1. δ-tungsten mononitride (P-6m2, hexagonal), carbon incorporated on the nitrogen sublattice, substitution level 1/18: PBEsol unit-cell edge length a 2.853 Å, unit-cell edge length c 2.869 Å, mean dopant-site bond length (CN = 6) 2.174 Å, ΔV_atom/V_atom 0.106 %
2. bcc iron (Im-3m, cubic), (110) facet, 12.0 Å thin film: PBE magnetization M 2.33 Bohr magnetons per atom